Calculated properties

When the intermediate in the aqueous cleavage of the Si-O bond of Si(CH3)(OH)2-OSiH3 (a cluster model of a low-k organosilicate) by F⁻ (4 further explicit waters, etchant at 1 mol/L, associative path; at this point: adduct) is calculated with B3LYP-D4/C-PCM, the Si-O distance (bond to the leaving group) is 1.809 Å, the Si-F distance (new bond) is 1.765 Å and the angle between the new bond and the bond to the leaving group is 172 degrees.
We ran HSE06 ΔSCF on r²SCAN geometries on a Rh atom occupying a Ti lattice site in tetragonal SrTiO$_{3}$ (space group I4/mcm, No. 140) (charge -1, atom: O with 1 Ti at 1.88 Å, 1 Rh at 2.00 Å and 4 Sr at 2.68 to 2.84 Å, 2.0 Å from the defect) (remark: such values missed their lab check) and found that its core-level O 1s binding-energy shift (relative to the same site in the perfect crystal) is 0.19 eV and its core-level O 1s binding-energy shift (relative to the mean over O's sites in the perfect crystal) is 0.19 eV.
When interstitial H in amorphous In-Ga-Zn oxide (In:Ga:Zn = 4:1:1) (174-atom sample no. 3, Fermi level at the conduction band minimum, against ½H2) is calculated with HISS (remark: a learned potential made the glass; not checked against measurements), the formation energy at the most stable site (charge +1) is -1.02 eV.
When a Ti interstitial in bixbyite Y$_{2}$O$_{3}$ (ground-state configuration along the migration path) is calculated with PBEsol (remark: the supercell may bias an open shell's anisotropy; not checked against measurements), the lowest principal value of the elastic dipole (positive if it expands the crystal) (charge +2, Fermi level at the valence band top) is 6.3 eV, the middle principal value of the elastic dipole (positive if it expands the crystal) (charge +2, Fermi level at the valence band top) is 6.3 eV and the highest principal value of the elastic dipole (positive if it expands the crystal) (charge +2, Fermi level at the valence band top) is 12.6 eV.
We ran rev-vdW-DF2 on the reaction HfH(cyclo[CCHCHCHCH])(NH)Cl* → Hf(cyclo[CCHCHCHCH])(NH)Cl* + H* on Hf/N-terminated HfN(100) and found that its Hf-H distance in the transition state (breaking bond) is 3.53 Å, its magnitude of the transition state's imaginary frequency (rigid slab) is 171 cm-1, its net Bader charge on the adsorbate in the transition state is -1.51 e and its zero-point correction to the forward barrier is 0.01 eV.
When $\mathrm{V_{In}}$-mediated $\mathrm{Ca_{In}}$ diffusion in zinc-blende InP (path: the lowest for long-range travel, charge -4) is calculated with HSE06 (remark: the pair may not be bound), the migration barrier is 1.79 eV.
We ran rev-vdW-DF2 on one Sc atom filling a single Mo vacancy 1.5 Å beneath the Si-terminated (110) facet of Mo$_{3}$Si and found that its height of Sc above the clean surface's top atoms is -1.39 Å, its displacement of Sc from the lattice site is 0.15 Å, its distance from Sc to the nearest Mo is 2.47 Å, its distance from Sc to the nearest Si is 2.68 Å, its Bader charge of Sc is 1.16 e and its largest displacement of a host atom is 0.10 Å.
When the reaction of Si(OH)$_{3}$(OCH$_{3}$) with H$_{3}$PO$_{4}$ in aqueous solution to form CH$_{3}$OH and Si(OH)$_{3}$(OP(O)(OH)$_{2}$) (1 M in pure H2O, no dissociation, no explicit solvent waters) is calculated with ωB97M-V/C-PCM//B3LYP-D4 (remark: checked against only a few measurements), the Gibbs energy of reaction at 25 °C is -3.7 kJ/mol.
When an added nitrogen atom in amorphous W$_{4}$N (avg. over cells, lowest-energy site occupancy 1/2, equilibrium with N$_{2}$ (ideal gas)) is calculated with PBEsol on rescaled r²SCAN geometries (remark: not checked against measurements; the glass itself settled at a site, which makes this unsure; a learned potential made the glass), the log10 of the gas pressure in bar (25 °C) is -44.4, the log10 of the gas pressure in bar (100 °C) is -33.6 and the log10 of the gas pressure in bar (400 °C) is -14.5.
We ran r²SCAN+rVV10//rev-vdW-DF2 on Ti(CH$_{3}$)Cl$_{3}$(a) → TiCl$_{3}$(a) + CH$_{3}$(a) on Al-terminated Al$_{3}$Ti(110) with 5.7 adsorbed C$_{2}$H$_{5}$ per nm² (surface cell area 1.4 nm²) (remark: the same calculation in rev-vdW-DF2 missed its lab check on clean surfaces' barriers; the program warned about an electronic state; the layer rearranges into a higher form than its reference, and a lower one may exist; a lower path may have been missed; only an estimate, as no saddle converged) and found that its energy of the transition state relative to the gas-phase reactant is 1.35 eV.
We ran r²SCAN on a free-standing 1.25 nm diameter [0001] nanowire of Pd$_{2}$Al$_{3}$ (space group P$\bar{3}$m1, No. 164) (40 atoms per unit cell, composition Al$_{24}$Pd$_{16}$, T = 300 K, transport along the wire axis) (remark: not checked against measurements) and found that its ballistic conductance (Fermi level shifted by -0.2 eV) is 8.67 G₀, its ballistic conductance (Fermi level shifted by -0.1 eV) is 8.29 G₀, its ballistic conductance (Fermi level shifted by +0.1 eV) is 8.03 G₀ and its ballistic conductance (Fermi level shifted by +0.2 eV) is 9.43 G₀.
When Li on Rh's site in RhAl (space group Pm-3m) is calculated with RPBE on r²SCAN geometries (remark: not checked against measurements), the solution energy (against bulk Li and bulk Rh) is 1.61 eV.
When polar orthorhombic (Pca21) Hf0.5Zr0.5O2 with Y on 6.25% of the cation sites and W on 3.12% of the cation sites (stress-free, one quasi-random Zr15Hf14Y2WO64 cell, lowest unconstrained path found for polarization reversal in 32 formula units) is calculated with HSE06 on r²SCAN+rVV10 geometries (remark: the saddle is unconfirmed), the calculated band gap (at the transition state) is 4.50 eV.
We ran rev-vdW-DF2 on atomic Ta adsorbed on Al-terminated Al3Ta(110) precovered with 2.9 I per nm² (1.4 nm² cell) (remark: this method missed its lab check on clean surfaces; an adsorbed state may be short-lived) and found that its formation energy (against Ta(s)) is 0.84 eV and its change in adsorption energy from the clean surface (positive if weaker) is -1.36 eV.
When substitutional gallium (Ga_Hf) near the interface in an amorphous HfO$_{2}$-on-InGa$_{3}$Zn$_{2}$O$_{8}$ stack, both layers amorphous (0.8 Å deep in the a-HfO$_{2}$ layer measured from interface 2, bonded to 6 O) is calculated with HSE06 (remark: one site in one model; this method missed its lab check), the isotropic O-17 hyperfine coupling of the atom with the most spin (charge state 0) is -55.2 MHz.
When a C atom (in C3H9Si; bonded to 3 H and Si; one of 3 alike) of the adsorbed product of the step O-H* + SiMe3(NMe2) → O-SiMe3* + HNMe2 on β-Si3N4(0001) with 6.0 OH and 6.0 NH per nm² (coverage 0.67 per nm²) is calculated with HSE06 ΔSCF on r²SCAN+rVV10 geometries (remark: not checked against measurements; the surface is metastable, as it has a lower form; the product may have lower forms), the core-level C 1s binding-energy shift (relative to C bonded to 3 H and Si in gaseous SiMe3(NMe2)) is -0.01 eV.
We ran r²SCAN on r²SCAN+rVV10 geometries on an S atom (in SH; bonded to H, and to Zn of the surface) of the adsorbed product of the step OH* + H2S → SH* + H2O on hydroxylated wurtzite ZnO(0001), with 5.6 bridging OH per nm² (coverage 0.92 per nm²) (remark: the slab has an unscreened polarization field; the product may have lower forms) and found that its Bader charge of S (ground state) is -0.53 e, its Bader charge of S (with the core hole, counting its charge) is -0.29 e and its adsorbate's gain of Bader electrons with the core hole (which overstates the charge transfer) is 0.31.
We ran r²SCAN with half a core hole on an O atom (of a hydroxyl; neighbours Ga at 1.88 Å (which has 5 O), Zn at 1.90 Å (4 O); H at 0.989 Å; 0.99 Å from the defect) at interstitial H (charge +1; as a hydroxyl; nearest metals Ga at 2.4 Å, Zn at 2.5 Å, Zn at 2.6 Å, Ga at 2.7 Å and Ga at 3.0 Å) in a-GaZnO (Ga:Zn = 2:1) (broadening of 1 eV, energy axis shifted so the ZnO peak matches experiment) (remark: such values missed their lab check; a learned potential made the glass; includes a lasting rearrangement of the glass) and found that its onset of the O K-edge absorption (where the cross-section reaches 0.25 Mb) is 533.63 eV, its centroid of the O K-edge absorption (over 528 to 548 eV) is 540.88 eV, its peak energy of the O K-edge absorption (1st of 4 peaks) is 535.2 eV, its peak energy of the O K-edge absorption (2nd of 4 peaks) is 537.9 eV, its peak energy of the O K-edge absorption (3rd of 4 peaks) is 540.7 eV and its peak energy of the O K-edge absorption (4th of 4 peaks) is 542.4 eV.
When substitutional N on the O site near the interface of SiO$_{2}$ on the polar faces of GaN (1.3 Å into the amorphous SiO2 from interface 1, the Ga face, (0001), of GaN against SiO2, at a site bonded to 1 Ga + 1 Si, Fermi level at the VBM of GaN, against N2 molecules and O2 molecules) is calculated with r²SCAN (remark: one site in one model; not checked against measurements), the formation energy (charge +1) is 4.56 eV, the formation energy (charge 0) is 4.98 eV and the formation energy (charge -1) is 6.48 eV.
We ran PBEsol on Cu at the Σ11 (113)[1$\bar{1}$0] symmetric tilt grain boundary in bcc Mo (area per solute atom of 0.99 nm²) (remark: only its sign in r2SCAN was checked against measurements) and found that its Rice-Wang change in the work of separation per solute atom (negative if embrittling) (solute at its most stable site on either fracture surface) is -0.52 eV.
When an H atom (neighbours Ga at 1.58 Å (which has 3 O); nearest O at 2.45 and 2.64 Å) at an O vacancy with one H 2.0 Å away (charge 0; as H on metal; the missing O was bonded to 2 Ga and 1 Zn; the metals nearest to the vacant site are Ga at 1.6 Å, Zn at 2.1 Å, Ga at 2.3 Å, Ga at 3.1 Å and Zn at 3.1 Å) in amorphous 1:2:1 indium-gallium-zinc oxide is calculated with r²SCAN (remark: not checked against measurements; a learned potential made the glass; this form is never the stable one in HSE06), the isotropic ¹H hyperfine coupling is 40.6 MHz, the principal ¹H hyperfine value (smallest in size) is 37.3 MHz, the principal ¹H hyperfine value (middle in size) is 38.7 MHz and the principal ¹H hyperfine value (largest in size) is 45.7 MHz.
We ran HSE06 on a native O interstitial in ordered Hf$_{0.5}$Zr$_{0.5}$O$_{2}$ (space group Pc, No. 7) (spin state with total moment 0 μB for defect charge +2 and 1 μB for defect charge +1, metastable form of the defect at charge +2) (remark: one charge is never the lowest (negative U); one vibration describes it poorly; from an extrapolated curve; such values missed their lab check) and found that its Huang Rhys factor (charge +2, from the geometry of charge +1) is 25.
When antisite N on the O sublattice neighboring antisite N on the O sublattice in Si$_{2}$N$_{2}$O (space group Cmc2$_{1}$, No. 36) (charge +1, spin 1/2, about Cs symmetry, nucleus: O with 2 Si at 1.62 Å, 4.01 Å from the atom with the most spin) is calculated with HSE06, the isotropic ¹⁷O hyperfine coupling a is -0.64 MHz, the axial ¹⁷O hyperfine coupling b (A∥ = a + 2b) is -0.65 MHz, the quadrupole coupling eQVzz/h of ¹⁷O is -5.23 MHz, the field-gradient asymmetry η is 0.11, the net spin on the atom (in its Voronoi cell) is 0.004 electrons and the net p spin on the atom (in its PAW sphere) is 0.002 electrons.
When an O atom (bonded to 2 In and 2 Zn; 3.72 Å from the defect) at an O vacancy with one H 2.0 Å away (charge -1; as H on metal; the missing O was bonded to 3 In and 1 Zn; the metals nearest to the vacant site are Zn at 1.5 Å, In at 2.0 Å, In at 2.3 Å, In at 2.8 Å and In at 3.0 Å) in a-InZnO (In:Zn = 1:1) is calculated with HSE06 on r²SCAN geometries (remark: such values missed their lab check; a learned potential made the glass; it may ionize in a larger cell; metals trap two of the electrons, and in HSE06 such forms are almost never as stable as charge +1; the sign means little, as η is near 1), the quadrupole coupling C_Q of ¹⁷O is -1.76 MHz.
We ran ωB97X-D3(BJ) on gaseous TaCl4(Me-amd) (name: tetrachloro(N,N'-dimethylacetamidinato)tantalum) and found that its zero-point energy is 3.749 eV.
When Al(CH$_{3}$)ClI* → Al(CH$_{3}$)I* + Cl* over the clean Al-terminated D023-ZrAl$_{3}$(110) surface is calculated with RPBE//rev-vdW-DF2, the activation barrier from the adsorbed reactant is 0.09 eV and the energy of the transition state relative to the gas-phase reactant is -1.03 eV.
We ran PBEsol on rescaled r²SCAN geometries on O trapped at a vacancy of Zr in ZrB$_{2}$ (space group P6/mmm, No. 191) (O coordination: 2 B, incl. E$_{f}$(V_Zr) vs. elemental Zr, O source: H$_{2}$O, H$_{2}$ released) (remark: not checked against measurements) and found that its solution energy (without zero-point energy) is 7.79 eV and its solution energy (with zero-point energy from r2SCAN) is 7.59 eV.
When Cl trapped at a vacancy of O in RuO$_{2}$ (space group P4$_{2}$/mnm, No. 136) (3 Ru and 5 O around the chlorine atom) is calculated with r²SCAN (remark: run without spin, though r2SCAN would give the crystal moments), the shortest Cl-Ru distance is 2.17 Å, the shortest Cl-O distance is 2.57 Å and the distance of Cl from the nearest ideal O site (a vacated one) is 0.07 Å.
When interstitial Li at the threading mixed (a+c) dislocation in AlN (space group P6$_{3}$mc, No. 186) (Burgers vector b = 1/3⟨11-23⟩, ξ ∥ [0001], glide plane (1$\bar{1}$00), most stable core structure found, defect spacing of 10.0 Å along the dislocation line) is calculated with r²SCAN (remark: not checked against measurements), the transition level above the bulk valence band (+1/0, at the core) is 1.89 eV and the transition level above the bulk valence band (0/-1, at the core) is 2.39 eV.
We ran r²SCAN-D4//ωB97X-D3(BJ) on the gas-phase protolysis InCp + N2H4 → In(NH2NH) + CpH (remark: the same calculation in ωB97M-V missed its lab check on activation energies; the saddle lies below the separated products) and found that its activation enthalpy at 298 K (from separated reactants, singlet path) is 82.9 kJ/mol.
When an added bromine atom in amorphous TaN (mean over sampled cells, zero-point vibrations neglected) is calculated with PBEsol on rescaled r²SCAN geometries (remark: not checked against measurements; a saddle's energy may be too low, if the glass itself settled; a site's energy may be too low, if the glass itself settled; a most stable site has a host atom moved to another place, and a lower one may have been missed; a cell of the glass isn't fully settled; the settled glass's own saddles weren't calculated, which makes the barrier unsure; for H in metallic glasses such barriers are mostly above the measured ones; a learned potential made the glass), the activation energy of diffusion is 5.08 eV.
We ran rev-vdW-DF2//r²SCAN+rVV10 on Ta(NMe2)5 adsorbed on hydroxylated monoclinic HfO2(001), with 7.6 bridging OH per nm² (coverage 0.95 per nm², intact) (remark: not checked against measurements) and found that its adsorption energy (negative if bound) is -0.91 eV.